{"compound": "V_O with added H near the a-HfO2/a-InGaZnO4 interface", "system": "2.0 Å into the amorphous InGaZnO4 from interface 2", "method": "DFT-HSE06", "remark": "one site in one model; the passivant doesn't stay bonded at the defect; its depth differs with its charge", "total spin magnetisation in charge state +2 [μ_B]": 1, "shortest bond length of the H atom, to O, charge state +2 [Å]": 0.987, "IAO atomic charge of H for the defect in charge state +2 [e]": 0.38, "peak single-atom spin from Hirshfeld population analysis, on In, in the +2 charge state [μ_B]": 0.35}
{"compound": "interstitial O near SiO2 on polar GaN faces", "system": "0.8 Å into the amorphous SiO2 from interface 1, the Ga face, (0001), of GaN against SiO2, bonded to 2 Ga + 1 Si at charge +1, bonded to 1 Ga + 1 Si at charge -2", "method": "DFT-HSE06", "remark": "one site in one model; the defect moves or rebonds away from this site", "total spin magnetisation in charge state 0 [μ_B]": 0.00, "shortest bond length of the O atom, to Si, charge state 0 [Å]": 1.679, "IAO atomic charge of O for the defect in charge state 0 [e]": -0.80}
{"compound": "interstitial H near the interface of amorphous HfO2 on monolayer WS2", "system": "0.4 Å into the monolayer WS2 from interface 1, bonded to 1 O at charge +1, bonded to 1 Hf at charge -1", "method": "HSE06+D3(BJ)", "remark": "one site in one model", "total spin magnetisation in charge state +1 [μ_B]": 0.00, "shortest bond length of the H atom, to O, charge state +1 [Å]": 0.960, "IAO atomic charge of H for the defect in charge state +1 [e]": 0.38}
{"compound": "Cl-decorated •Si≡Si_3 center in the near-interface region of an Al2O3/Si(001) stack", "system": "0.6 Å into the Si from interface 2, the lower (001) face of Si against Al2O3", "method": "DFT-HSE06", "remark": "one site in one model", "total spin magnetisation in charge state 0 [μ_B]": 0.00, "shortest bond length of the Cl atom, to Si, charge state 0 [Å]": 2.087, "IAO atomic charge of Cl for the defect in charge state 0 [e]": -0.23}